DFT results

At the HSE06 level, an interstitial Pt atom (Pt$_\text{i}$) in 3C-SiC (F$\bar{4}$3m, cubic) (charge state +2) (remark: from a small supercell, whose images affect the defect strongly) shows a Pt self-force constant along the softest principal axis of 16.0 eV/Å², an on-site force constant of Pt along the intermediate principal axis of 32.8 eV/Å² and an on-site force constant of Pt along the stiffest direction of 42.2 eV/Å². According to r2SCAN, an interstitial Pt atom (Pt$_\text{i}$) in zincblende InP (F$\bar{4}$3m, cubic) (neutral charge state) (remark: rough, as an atom is too loosely held to be harmonic) has a Pt self-force constant along the softest principal axis of 2.9 eV/Å², an on-site force constant of Pt along the intermediate principal axis of 7.6 eV/Å² and an on-site force constant of Pt along the stiffest direction of 8.4 eV/Å².